a CuInP2S6-type monolayer of AgBiP2S6, relaxed from a polar start, dipole pointing up
functional: r²SCAN
remark: the same calculation in r2SCAN+rVV10 missed its lab check; it has no polar well
height of the mobile cation above the layer's middle: 0.002 Å